| Crystal | Space group | Case | expt. | Functional | Vacuum work function [eV] |
|---|---|---|---|---|---|
| MoP(10-10) slab | P63/mmc, No. 194 | 11.1 Å thin film | - | PBEsol | 4.83 |
| Ta2NbGe6 | - | (001) film, ~14 Å thick ({0001} of the parent hexagonal lattice), outermost Ta replaced by W | - | r2SCAN | 4.69 |
| Fe2RhCo | P4/mmm | (110) surface, 8.2 Å film | - | PBEsol | 4.92 |
| Ti2Pt2GeSi(11-20) slab | R3m, No. 160 | 6.2 Å thin film | - | PBEsol | 4.33 |
| fluorite-type CoSi2(1 1 1) slab | - | 12.4 Å thin film | CoSi2 (Fm-3m): work function 4.62 eV (polycrystal) | vdW-DF | 4.99 |
| MnP-type PtSi(0 0 1) slab | - | 11.8 Å thin film | PtSi (Pnma): work function 4.97 eV | PBE | 4.73 |
| beta-MgPd3 | Pm-3m | (111) surface, 4.5 Å film | - | PBE | 4.56 |
| PdNiGe2(0 1 0) slab | P21/m, No. 11 | 5.3 Å thin film | - | PBE | 4.40 |
| Ta2TeS3 | - | sheet | - | LDA | 5.59 |
| RuO2(1 1 0) slab | Pa-3, No. 205 | 3.4 Å thin film | RuO2 (tetragonal, P42/mnm): work function 5.2 eV | r2SCAN | 5.36 |
| Pd4Se | P-421c | (001) surface, 11.3 Å film | - | PBEsol | 4.82 |
| HfTiSe4 | - | sheet | - | PBEsol | 5.29 |